Ni2Mn3O8 (C2/m)
functional: PBE
calculated band gap: 0.2 eV

WF3 (Pm-3m)
functional: HSE06
calculated band gap: 3.4 eV